Compound  Case  Theory  Remark  Thermochemical threshold energy at 0 K [eV]
gas-phase ion-pair formation e⁻ + CH2NHMe → CH3NHCH⁺ + H⁻ + e⁻  parent molecule: methylaminomethyl radical  B2GP-PLYP-D3(BJ)//ωB97X-D3(BJ)  not checked against measurements  10.22
SnF(OH)⁺ + F + 2e⁻ channel in electron ionization of gaseous SnF2(OH)  -  PBE0-D3(BJ)//ωB97X-D3(BJ)  not checked against measurements  12.78